{"formula": "interstitial H in a-InGaZnO4 at a reduced density of 4.75 g/cm³", "case": "charge state -1, H forms a hydroxyl on an O with two Zn neighbours (2.08, 2.13 Å) and one In (2.17 Å), nearest other O 2.58 Å from H", "xc": "r²SCAN", "remark": "a learned potential made the glass; this method's wavenumbers just missed their lab check", "harmonic O–H bond-stretching wavenumber [cm^-1]": 3639, "O-H bond length [Å]": 0.971, "net charge on H by Bader partitioning [e]": 0.58}